RPBE//rev-vdW-DF2 predicts that the reaction Co(CH3CH(CH3)NCHCHNC(CH3)CH3)* → Co* + CH3CH(CH3)NCHCHNC(CH3)CH3* on Al/Co-terminated CoAl(110) (remark: the saddle has no imaginary mode on a rigid slab; may include the slab's own magnetism; the program warned about an electronic state) has an energy barrier for the surface reaction from the adsorbed initial state of 1.16 eV.